First-principles data

## CuAl2-type NiTa2 [I4/mcm]
MACE-MPA-0 (machine-learned potential) results
formation energy: -0.2 eV per atom

## Ga4PAsSb2 [Pmm2], uniaxially strained by +0.75% along [010]
DFT-PBEsol results
volume: 25 Å³ per atom

## ScCu4Zn [F-43m]
HISS results
volume: 14 Å³ per atom

## Nb2CSe2 [R-3m]
rVV10 results
remark: without LO-TO splitting
highest zone-center phonon: 538 cm⁻¹